DFT results

CdSe (Fm-3m), at 1 GPa
functional: LDA
remark: without LO-TO splitting
top zone-centre optical mode: 114 1/cm
experimental value: CdSe (wurtzite, P63mc) at ambient pressure: zone-centre TO phonon = 172 cm⁻¹ (single crystal, E1)

cubic Cu1 Mo1 Ti1 Zr1 (F-43m, No. 216)
functional: HISS
computed VBM–CBM gap: 0.00 eV

trigonal silver dicyanamide (P3₁21, No. 152), under +6.75% shear between [0001] and [11-20]
functional: TM
E(ε) − E(0): 0.703 meV atom⁻¹
τ_shear: 0.235 GPa

orthorhombic Cd2 O1 Te1 (Pnma, No. 62)
functional: SOGGA
E_form: -0.55 eV/atom

tetragonal Al1 Hg2 Li1 Se4 (I-4, No. 82)
functional: GGA-PBEsol
hole conductivity effective mass (directional harmonic mean): 0.314 mₑ
VRH shear modulus G: 15.65 GPa
modulus of elasticity (Hill average): 41.99 GPa
elastic stiffness constant C11: 56.83 GPa
elastic stiffness constant C12: 38.93 GPa

YBi3S4Se2 (Pm)
functional: PET-OMAD-S+D3(BJ) (machine-learned potential)
bulk modulus B_0: 40 GPa

orthorhombic B1 In3 N3 P1 (Amm2, No. 38)
functional: r²SCAN
cell volume per atom: 14.8 Å3/atom

orthorhombic Al1 N6 Sc4 Y1 (Pmmm, No. 47)
functional: HSE
E_form: -1.80 eV/atom

hexagonal Ga3 Ir2 Ti3 (P-62m, No. 189)
functional: HSE
remark: without LO-TO splitting
top zone-centre optical mode: 324 1/cm

tetragonal Li1 S2 Y1 (I4₁/amd, No. 141)
functional: r2SCAN+D3(BJ)
static dielectric constant: 19.6

monoclinic Mo1 O4 S4 W3 (Pm, No. 6), -3% uniaxial deformation along [100], cell otherwise fixed
functional: optB88-vdW
E(ε) − E(0): 15.13 meV atom⁻¹
uniaxial stress (tension positive): -11.20 GPa

P4Te3 (R-3m), at 1.5 GPa
functional: r2SCAN+D3(BJ)
lowest Γ-point phonon frequency excluding acoustic modes (imaginary reported as negative): 61.49 1/cm

BaPtInSn2 (Imm2), +1.6% biaxial strain in the (001) plane, other dimensions held
functional: rev-vdW-DF2
electronic density of states near the Fermi level (within about 0.2 eV): 0.447 states/eV per atom
E(ε) − E(0): 5.432 meV atom⁻¹
mean in-plane stress σ_∥ (positive = tensile): 1.784 GPa

In3GaP2Sb2 (C2)
functional: HSE
density: 5.252 g/cm^3
mean nearest-neighbour distance: 2.530 angstrom
lattice parameter along the a axis: 13.54 angstrom
lattice parameter b: 6.129 angstrom
c: 6.118 angstrom
β (conventional cell): 116.3 degrees

trigonal ordered ZnS₀.₅Se₀.₅ (P3m1, No. 156), uniaxially strained by +1.5% along [0001]
functional: r²SCAN
strain averaged over the two transverse directions: -0.337 %

trigonal Ag3 Al2 Cu1 (P3m1, No. 156)
functional: r²SCAN
ρλ product along [001]: 12.17 10⁻¹⁶ Ω m²